HSE06 hybrid DFT run on MoP2 in Cmc21, -1.5% uniaxial strain along [100], other dimensions held (remark: without LO-TO splitting) finished: highest optical phonon frequency at Γ = 564 cm-1
GGA-PBEsol run on Li4CuNI2 in Immm (remark: without LO-TO splitting) finished: highest optical phonon frequency at Γ = 647 cm-1
GGA-PBEsol run on Mg2RuGa in Imm2 (remark: without LO-TO splitting) finished: highest optical phonon frequency at Γ = 330 cm-1
HSE12 run on LiCdPTe4 in I-4 (remark: without LO-TO splitting) finished: highest optical phonon frequency at Γ = 382 cm-1